Simulation summary

CoCp2 adsorbed on chlorinated rutile TiO2(110), with 2.6 terminal Cl and 2.6 bridging Cl per nm² (molecular adsorption, coverage 0.87 nm⁻²) was studied in r2SCAN+rVV10 (remark: a self-trapped state could be lower; the gap nearly closes, so it's sensitive to the cell and method), where its nearest nonbonded approach of adsorbate H to surface Ti equals 2.65 Å, its largest Δd(Co-C) on adsorption equals -0.098 Å and its largest change in C-C bond length on adsorption equals 0.023 Å.